DFT results

r2SCAN run on Al1 As2 In4 N3 in No. 8 finished: distance from aluminum to the closest atom in its first coordination shell = 1.875 angstrom, maximum first-shell bond length around aluminum = 2.039 angstrom
r2SCAN run on TaAlSi in P21/m finished: distance from aluminum to the closest atom in its first coordination shell = 2.587 angstrom, maximum first-shell bond length around aluminum = 3.141 angstrom